When O-adsorbed Au(111) (θ = 13.7 O/nm², initially adsorbate-free surface) (0.87 nm² cell) is calculated with r2SCAN+rVV10 (remark: a rebuilt layer, which a real surface needn't reach; from a provisional projection), the average ICOHP of the intact Au–Au back bonds before surface modification, for a lifted surface Au that binds 4 added O is -0.74 eV and the mean ICOHP of unbroken backbonds to Au after surface modification (lifted surface Au bound to 4 of the added O atoms) is -0.09 eV.